HgZnSbI in No. 156, on the lattice of HgZnAsI; PBE+D3(BJ) (remark: without LO-TO splitting); highest zone-center phonon 266 cm⁻¹
ordered In0.5Al0.5O in No. 194; PBEsol (remark: without LO-TO splitting); highest zone-center phonon 667 cm⁻¹
HfO2 in P42/nmc; PBEsol (remark: without LO-TO splitting); highest zone-center phonon 680 cm⁻¹; vs expt.: HfO2 (monoclinic, P21/c): highest zone-centre phonon = 774 cm⁻¹ (highest Raman-active mode, Raman spectroscopy)
cubic perovskite potassium bismuthate in No. 221; MACE-MPA-0 (machine-learned potential) (remark: without LO-TO splitting); highest zone-center phonon 491 cm⁻¹